First-principles data

Q: What does r2SCAN+U+rVV10 give for NiRuCl6 in C2?
A: The ΔEf is -0.82 eV/atom.

Q: What does DFT-r2SCAN give for ordered Ba0.5Ca0.5Sn2 in P-3m1?
A: The D_calc is 5.46 g cm⁻³, the decomposition energy ΔEd (compound minus competing phases) is 39 meV atom⁻¹, the cohesive energy is 3.44 eV/atom and the density of states at the Fermi energy is 0.07 per eV per atom.

Task: estimate the r2SCAN+rVV10 result for CuTaF8 in P2/c (remark: the magnetic order is undecided).
Answer: largest local moment 1.22 μ_B, volume magnetization μ0M 0.19 T and energy advantage of parallel spin alignment over the best alternative arrangement 0.0 meV per magnetic atom

Task: estimate the HSE06 with spin-orbit coupling result for Zr3Pt4Sb4 in Cm.
Answer: calculated VBM–CBM gap 1.03 eV

Task: estimate the DFT-r2SCAN result for the (101) surface of KNaW2O6 in P4/mmm.
Answer: γ_surf 1.33 J/m²

Task: estimate the DFT-r2SCAN result for Cd4BeO5 in Pca21.
Answer: net spin moment 0.00 μB per atom

Task: estimate the r2SCAN+rVV10 result for Bi2MnSnS6 in P-1.
Answer: calculated VBM–CBM gap 0.69 eV

Q: What does DFT-r2SCAN give for Lu2Zn2O5 in I41/a?
A: The ΔEf is -2.80 eV/atom.